MgRh2Pt (P4/mmm), Mg-site Ca (Ca_Mg), 1 out of 8
functional: HSE06
substitution energy: 0.69 eV

HfTiNi2Cu2In2 (P-4m2), Tl substituting for In (site 1 of 2), 1 in 8
functional: r2SCAN
substitution energy: 0.96 eV

ZrTiSe4 (P2/m), Cl substituting for Se (next to 1 Ti and 2 Zr), 1 in 16
functional: PET-OMat-S (machine-learned potential)
remark: doubtful: it includes the strain energy of another functional's geometry
substitution energy: -1.10 eV

Ba4Ge2O (P21/m), Ge-site Pb (Pb_Ge) (site 1 of 2), 1 out of 8
functional: PET-OMAD-S (machine-learned potential)
substitution energy: -0.05 eV

CrB-type zirconium monosilicide, Si-site Ge (Ge_Si), 1 out of 12
functional: HSE06
substitution energy: 0.29 eV

LaAuS2 (C2/m), Hf substituting for La, 1 in 9
functional: PBEsol
substitution energy: 2.04 eV

ε-FeSi-type nickel monosilicide, Si-site Sn (Sn_Si), 1 out of 16
functional: r²SCAN+SOC
substitution energy: 1.65 eV

PtNi3GeSi3 (R3), As substituting for Ge, 1 in 4
functional: SG4
remark: doubtful: it includes the strain energy of another functional's geometry
substitution energy: 0.55 eV

Y3ZrAs4 (Cmmm), As-site Ge (Ge_As) (next to 4 Y and 2 Zr), 1 out of 16
functional: r²SCAN+D3(BJ)+SOC
remark: doubtful: it includes the strain energy of another functional's geometry
substitution energy: 1.32 eV

lithium monophosphide (LiP) (P21/c), P-site Sn (Sn_P) (4-fold site), 1 out of 32
functional: LDA
remark: doubtful: it includes the strain energy of another functional's geometry
substitution energy: 1.35 eV

ScAlN2 (C2/m), Al-site Si (Si_Al) (site 3 of 3), 1 out of 8
functional: HSE06
remark: doubtful: it includes the strain energy of another functional's geometry
substitution energy: 2.34 eV

MgPt7Ge2Bi2 (Fmmm), Ge-site Sb (Sb_Ge), 1 out of 4
functional: HSE06
substitution energy: -0.18 eV

ScBi2AlO6 (P21/c), Bi-site Cd (Cd_Bi), 1 out of 8
functional: HSE06
remark: doubtful: it includes the strain energy of another functional's geometry
substitution energy: 1.28 eV

LaFAt2 (R3m), At-site Cl (Cl_At) (site 1 of 2), 1 out of 14
functional: r²SCAN+D3(BJ)
substitution energy: -1.27 eV

LaAl3O6 (C2/c), La-site Sr (Sr_La), 1 out of 4
functional: HSE06
substitution energy: 4.40 eV

BaAg2SiSTe3 (Cm), B substituting for Si, 1 in 4
functional: r2SCAN
substitution energy: 1.30 eV